binary-encounter-Bethe (BEB) theory on G0W0 levels//ωB97X-D3(BJ) run on gaseous ZrMe3, name: trimethylzirconium (remark: not checked against measurements) finished: total cross section for ionization by electron impact at 8 eV = 0.299 Å², total cross section for ionization by electron impact at 10 eV = 0.862 Å², total cross section for ionization by electron impact at 12 eV = 2.07 Å², total cross section for ionization by electron impact at 15 eV = 4.24 Å², total cross section for ionization by electron impact at 20 eV = 8.06 Å², total cross section for ionization by electron impact at 30 eV = 12.8 Å²